Hf1 Mo4 O16 Zr1 (space group C2)
functional: GW (G₀W₀@r2SCAN)
calculated smallest direct gap: 4.683 eV
median energy of the optical transitions: 8.624 eV

Ag2 K1 P1 Se4 (space group I222), using the KAu2PSe4 cell parameters
functional: MGGAC
calculated smallest direct gap: 1.363 eV

Ga1 Pd2 Sb1 Ti2 (space group Ama2), pressure: 2.5 GPa
functional: DFT (PBEsol)
calculated smallest direct gap: 0.608 eV

chalcopyrite silver thioaluminate (space group I-42d), -2% equibiaxial strain in (100)
functional: hybrid DFT (HSE06)
calculated smallest direct gap: 3.232 eV
energy relative to the unstrained cell: 3.475 meV/atom
mean in-plane stress, positive in tension: -1.458 GPa
measured: unstrained AgAlS2 (chalcopyrite, I-42d): band gap = 3.13 eV

Ba2 Pb1 Te3 (space group P-3m1), +1% equibiaxial strain in (0001)
functional: PBE0-1/3
calculated smallest direct gap: 3.262 eV

Al5 As4 Bi3 Ga2 (space group R3m)
functional: HSE12s+SOC
calculated smallest direct gap: 0.228 eV

Ge4Se3Te (space group Pm), +1.6% uniaxial strain along [010], other dimensions held
functional: evGW@r2SCAN
calculated smallest direct gap: 1.258 eV

Be4 Mg2 Se3 Te3 (space group P3m1), using the Cd2Be4Se3Te3 cell parameters
functional: DFT (r2SCAN)
calculated smallest direct gap: 1.722 eV

Ge1 O4 Si1 (space group I41md), -1.5% equibiaxial strain in (001)
functional: GW (G₀W₀@PBE)
calculated smallest direct gap: 5.925 eV

Na1 S2 Sc1 (space group P63/mmc)
functional: DFT (PBEsol)
calculated smallest direct gap: 2.254 eV

In2 Pb1 Te4 (space group I422)
functional: SCAN
calculated smallest direct gap: 0.909 eV

AsNO2F6 (space group C2/m), at 1 GPa
functional: DFT (LDA)
calculated smallest direct gap: 3.678 eV

Cd4 Mg1 Se8 Zn3 (space group P3m1)
functional: GW (G₀W₀@PBE)
calculated smallest direct gap: 1.504 eV

Cd1 S6 Zn5 (space group R3)
functional: hybrid DFT (HSE06)
calculated smallest direct gap: 3.095 eV

Ga2P2SnO8 (space group P-3), on the lattice of In2P2SnO8
functional: r2SCAN+rVV10
calculated smallest direct gap: 4.196 eV

magnesium nitride chloride (Mg2NCl) (space group R-3m)
functional: HSE06@PBE
calculated smallest direct gap: 3.742 eV

HfTiGe2O8 (space group Imm2), +1.5% biaxial strain in the (001) plane
functional: HSE12s
calculated smallest direct gap: 3.839 eV

ZnWN2 (space group P63mc)
functional: hybrid DFT (HSE06)
remark: doubtful
calculated smallest direct gap: 1.930 eV

Ca1 Mg1 O1 S1 (space group P63mc)
functional: DFT (PBEsol)
calculated smallest direct gap: 3.408 eV

arsenious sulfide (As2S3) (space group P21/m), using the Sb2S3 cell parameters
functional: rev-vdW-DF2
calculated smallest direct gap: 0.766 eV
measured: unstrained As2S3 (phase not stated): smallest direct gap = 2.9 eV (single crystal, optical absorption and reflectivity)

Ge6S2SeTe3 (space group C2/m)
functional: r2SCAN0
remark: doubtful
calculated smallest direct gap: 1.150 eV

Cd1 O6 Sr2 U1 (space group Fm-3m)
functional: DFT (r2SCAN)
calculated smallest direct gap: 1.978 eV

Rb2Cu2STe (space group Amm2), +3% uniaxial strain along [010], other dimensions held
functional: DD-RSH-CAM
calculated smallest direct gap: 3.559 eV

Al1 Ga1 Se2 (space group P-6m2)
functional: rev-vdW-DF2
calculated smallest direct gap: 1.153 eV